{"formula": "wurtzite AlN", "sg": "P6_3mc", "case": "Si(Al)–Hf(Al), charge +1, spin 1/2, about C1 symmetry, nucleus: Al with 4 N at 1.88 to 1.91 Å, 5.33 Å from the atom with the most spin", "xc": "DD-PBE0 on HSE06 geometries", "remark": "sensitive to the k-mesh; rough, as it's sensitive to the k-mesh; the isotropic part lacks core polarization", "isotropic ²⁷Al hyperfine coupling a [MHz]": 15.8, "axial ²⁷Al hyperfine coupling b (A∥ = a + 2b) [MHz]": 0.69}
{"formula": "θ-Al2O3", "case": "V(O)–Hf(Al), charge 0, spin 1/2, on the Al site with 6 O at a mean 1.93 Å and the O site with 3 Al at a mean 1.79 Å, about Cs symmetry, nucleus: Al with 3 O at 1.78 to 1.83 Å, 2.86 Å from the atom with the most spin, mean of 2 alike", "xc": "r²SCAN on HSE06 geometries", "remark": "the isotropic part lacks core polarization", "isotropic ²⁷Al hyperfine coupling a [MHz]": 206, "axial ²⁷Al hyperfine coupling b (A∥ = a + 2b) [MHz]": 15.7}